Calculated properties

## OH-terminated m-ZrO2(-111) (4.5 bridging OH nm⁻²), surface Zr atom (bonded to 6 O, and to O of the adsorbate; 1.7 Å below the adsorbate-free surface's top heavy atom) beside reacted CF3COOH (split into C2F3O2 (on Zr) and H (on O)), θ = 0.75 nm⁻²
r2SCAN+rVV10 results
remark: other products may be lower
shortest Zr–O bond length: 2.09 Å
longest Zr-O bond distance: 2.24 Å
r(Zr_surf–O_ads): 2.24 Å